Simulation summary

crystal & symmetry & method & result \\
\hline
AmO$_6$Ra$_2$Ta & R$\bar{3}$ & DFT-r2SCAN & effective hole mass parallel to the ab plane 3.2 m_0; m$_h$* (∥ c) 3.0 m_0 \\
CoO$_8$P$_2$Pb & C2/m & r2SCAN+U & hole effective mass m$_h$* at 12° from the (100) normal 18 m_0; b-axis hole effective mass 38 m_0 \\
Br$_8$Cu$_2$Ni & P$\bar{1}$ & r2SCAN+U+rVV10 & m*$_h$ (12° off [1$\bar{1}$1]) 1.3 m_0; m*$_h$ (24° off [11$\bar{1}$]) 8.1 m_0; m*$_h$ (8° off [011]) 15 m_0 \\
Cu$_2$H$_2$NaO$_{10}$Se$_2$ & C2/m & DFT-r2SCAN & hole effective mass m$_h$* at 8° from the (100) normal 2.5 m_0; b-axis hole effective mass 2.7 m_0; hole effective mass m$_h$* at 8° from [001] 7.4 m_0 \\
Cs$_4$O$_5$Ru & C2 & DFT-r2SCAN & hole effective mass m$_h$* at 13° from [001] 7.9 m_0; hole effective mass m$_h$* at 13° from the (100) normal 29 m_0 \\